First-principles data

With HSEsol, we obtain for Mo4PtNi (Pm) (on the lattice of Ru4PtNi) a density of states N(E) averaged over approximately E$_{F}$ ± 0.4 eV of 0.591 states/eV per atom. With LAK, we obtain for Ag4TeSeS6 (P1) a strong-absorption onset (α = 10 μm⁻¹) of 2.194 eV, a 589 nm reflectivity of 30.27 %, an optical constant n at 589 nm of 3.416, an Im(ñ) at 589 nm of 0.307, an optical constant n at 193 nm of 2.100 and an Im(ñ) at 193 nm of 1.264. With HSE12, we obtain for monoclinic Ni$_{3}$SbI$_{3}$ (Pm) a computed bandgap of 0.00 eV. Calculations on MnCr2TiSe6 (R3) with r²SCAN (remark: doubtful: the gap is so narrow that the bands may be inverted) yield an average electron effective mass of 1.24 m₀. Calculations on monoclinic Zn$_{2}$LuSbO$_{6}$ (C2/m) with PBEsol yield an average electron effective mass of 0.25 m₀. With r²SCAN, we obtain for trigonal NiPbTeO$_{6}$ (P312) a heat of formation of -1.18 eV/atom. With r²SCAN+SOC, we obtain for tetragonal LaPd$_{5}$Al$_{4}$ (P4/mmm) a heat of formation of -0.85 eV/atom. With r²SCAN, we obtain for orthorhombic AgAuIn$_{4}$ (Pmma) a density ρ of 9.177 g cm⁻³ and an average nearest-neighbor distance of 2.843 Å. Calculations on monoclinic Mn$_{2}$TiS$_{4}$ (Cm) (biaxial ε$_{∥}$ = +0.8%, (001) plane) with PBEsol yield an atomic volume of 14.3 Å³/atom. Calculations on tetragonal LiCa$_{2}$RuO$_{6}$ (I4/m) ([110] axis strained by +1.6%, remaining dimensions unchanged) with HSE06 (remark: doubtful: the cells may differ in a second way, such as a distortion that only some of them made, so their differences needn't come from the stated change) yield a computed bandgap of 0.59 eV. Calculations on 6H-ZnS (P6$_{3}$mc) (biaxial ε$_{∥}$ = +2%, (10$\bar{1}$0) plane) with vdW-DF yield an energy relative to the unstrained structure of 5.675 meV atom⁻¹ and an average in-plane stress (σ$_{xx}$ + σ$_{yy}$)/2 (tensile > 0) of 2.031 GPa. With r²SCAN, we obtain for tetragonal Fe$_{4}$Co$_{2}$SiGe (P$\bar{4}$m2) ([001], [100] shear strain component = +2.25%) a density of states N(E) averaged over approximately E$_{F}$ ± 0.2 eV of 0.604 states/eV per atom, a spin polarization P close to the Fermi level of -28.24 %, a maximum local spin moment of 2.826 Bohr magnetons, an energy relative to the unstrained structure of 2.621 meV atom⁻¹ and a shearing stress of 3.370 GPa. With r²SCAN, we obtain for triclinic Fe$_{4}$As$_{3}$PSe$_{4}$ (P1) (P1 atomic arrangement with 50% mixed pairs) an atomic volume of 15.4 Å³/atom. Calculations on tetragonal CdGa$_{2}$O$_{4}$ (P$\bar{4}$2m) with PBEsol (remark: doubtful) yield a hole eff. mass (directional harmonic avg.) of 0.723 m₀. Calculations on monoclinic Sr$_{2}$CaB$_{2}$Se$_{6}$ (C2/m) (keeping the Ba$_{2}$CaB$_{2}$Se$_{6}$ lattice) with GLLB-SC yield an average electron effective mass of 1.00 m₀. With PBEsol+DMFT, we obtain for tetragonal Mg$_{7}$MnO$_{8}$ (P4/mmm) ([110] axis strained by +1%, remaining dimensions unchanged) a max. long-lived d moment (PM state) of 4.820 Bohr magnetons and a highest instantaneous on-site magnetic moment of the d electrons of 4.837 Bohr magnetons. With optB86b-vdW, we obtain for In2Al3AsP4 (R3m) a computed bandgap of 0.86 eV. With PBEsol, we obtain for monoclinic Mg$_{3}$Cd$_{2}$Zn$_{3}$S$_{8}$ (Cm) (under 12 GPa) an atomic volume of 19.0 Å³/atom. Calculations on tetragonal Sr$_{4}$Sb$_{2}$O (I4mm) with r²SCAN yield a lattice parameter along the a axis of 4.985 Å, a c of 17.37 Å, a density ρ of 4.693 g cm⁻³ and an average nearest-neighbor distance of 2.868 Å. With PBEsol, we obtain for tetragonal Pd$_{2}$CuIn (P4/mmm) a Θ$_{D}$ (elastic) of 327.9 K. Calculations on orthorhombic ordered Mg$_{0.2}$Zn$_{0.8}$O (Immm) (biaxial ε$_{∥}$ = -1%, (001) plane) with r²SCAN yield a maximum first-shell Zn–neighbour separation r$_{max}$ of 2.149 Å and a strain perpendicular to the (001) plane of 0.811 %. With MACE-MPA-0 (machine-learned potential), we obtain for rhombohedral In$_{5}$Ga$_{2}$Sb$_{7}$ (R3m) a Voigt–Reuss–Hill shear modulus of 19.03 GPa, a VRH-averaged elastic modulus E of 49.69 GPa, an elastic constant C$_{11}$ of 73.65 GPa, an elastic constant C$_{12}$ of 29.41 GPa, an elastic constant C$_{13}$ of 24.24 GPa and an elastic constant C$_{33}$ of 81.28 GPa. With r²SCAN, we obtain for rhombohedral Co$_{3}$AsO$_{8}$ (R$\bar{3}$m) (under 5 GPa) a lattice parameter along the a axis of 5.521 Å, a c of 13.57 Å, a density ρ of 5.281 g cm⁻³, an average nearest-neighbor distance of 1.840 Å, a shortest center-to-vertex distance in the O coordination polyhedron of 1.830 Å and a maximum first-shell O–neighbour separation r$_{max}$ of 1.886 Å. With GFN1-xTB (tight binding), we obtain for delta′-Ti$_{2}$N (-1.2% axial strain in the [001] direction) an energy relative to the unstrained structure of 0.444 meV atom⁻¹ and a longitudinal stress in uniaxial tension (+) or compression (−) of -1.385 GPa.